Computed values

Li2Ba2AsBi (Amm2, orthorhombic); vdW-DF-C09 (remark: doubtful: it includes the strain energy of another functional's geometry); relative energy vs. P-6m2 ordering: -0.339 meV atom⁻¹
AuAgNa2Te2 (Ama2, orthorhombic); r²SCAN; relative energy vs. P-6m2 ordering: 4.246 meV atom⁻¹
BiIn2Ni3 (P6/mmm, hexagonal), P6/mmm order with 33% unlike pairs; LDA (remark: doubtful: it includes the strain energy of another functional's geometry); relative energy vs. P-6m2 ordering: 23.51 meV atom⁻¹
SnAlRu3Y (P63/mmc, hexagonal); HISS (remark: doubtful: it includes the strain energy of another functional's geometry); relative energy vs. P-6m2 ordering: 14.29 meV atom⁻¹